1. regular Hf–O bond near the interface of orthorhombic-phase Hf0.5Zr0.5O2(100) on amorphous Al2O3, 0.0 Å into the amorphous Al2O3 from interface 1, total charge 0, reaction: among the atoms of Hf-O + H2O, a step that breaks Al-O, Al-O, Al-O and O-H and forms Zr-O, Hf-O, Al-O, Al-O, Al-O and O-H: hybrid DFT (HSE06) (remark: one path at one site in one model; a more direct path may be much lower; more than one step, with one saddle converged; not checked against measurements) TS energy referenced to the separated reactants, neutral site and gas-phase H2O 1.15 eV
2. intact Hf–O bond close to the HfO2/Ge(001) interface, 1.8 Å into the amorphous HfO2 from interface 1, the upper (001) face of Ge against HfO2, total charge 0, reaction: among the atoms of Hf-O + H2O, a step that breaks Ge-Ge, O-Hf, O-Hf, Hf-O and O-H and forms Ge-O, Hf-O, Hf-O and O-H: HISS (remark: one path at one site in one model; a more direct path may be much lower; an end point may not be fully relaxed; r2SCAN's zero-point terms may not suit the hybrids; not checked against measurements) TS energy referenced to the separated reactants, neutral site and gas-phase H2O 0.94 eV